Crystal, Space group, Case, lab value, Functional, Remark, Computed band gap [eV]
NbRbCl₆, "R-3, #148", -, -, DFT-HSE06, -, 3.43
BiCuS₂, "Fdd2, #43", "(100) facet, film 5.7 angstroms in thickness", bulk BiCuS2 (Pnma): band gap 1.65 eV (approximate value), DFT-r2SCAN, doubtful: the gap is so narrow that the bands may be crossed or inverted, 0.14
ordered Sc₂Se₁.₅S₁.₅, "C2/m, #12", -, -, GLLB-SC, -, 2.57
Cu₅Ru, "C2/m, #12", "(100) facet, film 7.7 angstroms in thickness", -, optB88-vdW, -, 0.00
InZnSc, "P-62m, #189", "(10-10) facet, film 19.7 angstroms in thickness", -, DFT-HSE06, -, 0.00
AlPd₅Mg₂, "Pbam, #55", "(100) facet, film 5.4 angstroms in thickness", -, vdW-DF2, -, 0.00
Ti₂Sr₃O₆, "I4/mmm, #139", -, -, DFT-HSE06, -, 0.00
Pd8Cu2In, C2/m, "(100) surface, 19.8 Å film", -, SOGGA, -, 0.00
Sr2IrO3, -, "(100) film, about 7 Å thick (on the ordered crystal's own axes), with Rh for the outermost Ir", -, DFT-HSE06, -, 0.00
Zn₂Ba₃P₄, "C2/m, #12", -, -, r²SCAN-L, -, 0.00
AlPtBa₂, "R3m, #160", -, -, DFT-PBEsol, -, 0.00
MgPb₂GeSe₂S₂, "C2, #5", -, -, MN15, -, 1.98